First-principles data

derived from HSE06+D3 and from r²SCAN's bands fitted to HSE06's (with spin-orbit coupling) gives SnSe2 (space group Pmc21) (temperature: 300, bands: hse06, carriers: electrons, doping: 19) a calculated band gap including spin-orbit coupling of 1.37 eV. Experimentally, SnSe2 (P-3m1) has a band gap of 1.0 eV. r²SCAN predicts that KSc2F7 (space group Cmmm, No. 65) has a crystallographic density Dx of 3.12 g/cm3, an E_hull (compound itself excluded from the hull) of -23 meV atom⁻¹ and an atomization energy per atom of 5.57 eV/atom. r²SCAN predicts that MgNb2O4 (space group Pm, No. 6) has a crystallographic density Dx of 5.81 g/cm3, an E_hull (compound itself excluded from the hull) of 21 meV atom⁻¹ and an atomization energy per atom of 6.44 eV/atom. r²SCAN predicts that cubic perovskite cesium strontium fluoride has a formation energy of -3.67 eV/atom.